Computed values

* Ag2FePbS4 in Fmm2, No. 42: TM (remark: doubtful: it includes the strain energy of another functional's geometry) formation enthalpy -0.14 eV atom⁻¹
* Pd3Ni3GeSi2 in P-6: DFT (LDA) (remark: doubtful: it includes the strain energy of another functional's geometry) formation enthalpy -0.63 eV atom⁻¹
* RhNiAs in F-43m, No. 216: AM05 formation enthalpy -0.33 eV atom⁻¹
* Ta3TiC2 in Pm: PET-OMAD-S (machine-learned potential) formation enthalpy -0.69 eV atom⁻¹
* Mo4S7Te in R3m, No. 160: vdW-DF3-opt1 formation enthalpy -0.78 eV atom⁻¹
* Ti3InN in Pm-3m: DFT-r2SCAN formation enthalpy -0.98 eV atom⁻¹
* NiSb2 in Pnnm, No. 58: PET-OMat-S (machine-learned potential) formation enthalpy -0.19 eV atom⁻¹; vs expt.: formation enthalpy = -74.1 kJ/mol (ε)
* W2RuN in P-6m2: DFT-HSE06 formation enthalpy -0.04 eV atom⁻¹
* FeGa2Se4 in P-42m: DFT-r2SCAN (remark: not the ground state) formation enthalpy -0.61 eV atom⁻¹
* ScAlSi in Cmcm, No. 63: r²SCAN-L formation enthalpy -0.57 eV atom⁻¹
* ZrSc7Sn4 in I-42m, No. 121: r²SCAN+SOC formation enthalpy -0.66 eV atom⁻¹
* BaSrCu2P2 in P-3m1, No. 164: DFT-HSE06 formation enthalpy -0.90 eV atom⁻¹
* CdHg3Se4 in I-42m, No. 121: MS2 (remark: doubtful: it includes the strain energy of another functional's geometry) formation enthalpy -0.27 eV atom⁻¹
* RhClI2 in C2/m, No. 12: MACE-MPA-0+D3(BJ) (machine-learned potential) formation enthalpy -0.71 eV atom⁻¹
* LiRuCl6 in P-1, No. 2: DFT-PBEsol formation enthalpy -0.81 eV atom⁻¹
* La4Te3SeS3 in C2: PET-OMAD-S+D3(BJ) (machine-learned potential) formation enthalpy -1.63 eV atom⁻¹
* Cs2AlF5 in P4/mmm, No. 123: DFT-r2SCAN formation enthalpy -3.53 eV atom⁻¹
* chalcopyrite AgGaTe2: SCAN formation enthalpy -0.27 eV atom⁻¹; vs expt.: formation enthalpy = -140.2 kJ/mol
* Cs2K2BeBi2 in R3m, No. 160: PET-OMat-S (machine-learned potential) formation enthalpy -0.24 eV atom⁻¹
* Pt2IrGe in Fmmm, No. 69: PET-OMat-S (machine-learned potential) formation enthalpy -0.19 eV atom⁻¹
* Hf2MoNi in P4/mmm, No. 123: RPA@r²SCAN formation enthalpy -0.23 eV atom⁻¹
* Sc4AsSb2Bi in P2/m, No. 10: DFT (LDA) (remark: doubtful: it includes the strain energy of another functional's geometry) formation enthalpy -1.02 eV atom⁻¹
* B3AlAsSb3 in R3m: rSCAN (remark: doubtful: it includes the strain energy of another functional's geometry) formation enthalpy 0.32 eV atom⁻¹
* Sc2AlGaW2O12 in P-3, No. 147: DFT-r2SCAN formation enthalpy -2.73 eV atom⁻¹